Simulation summary

gaseous FeCp2 / PBE0-D3(BJ) / harmonic wavenumber of the strongest infrared band 842 1/cm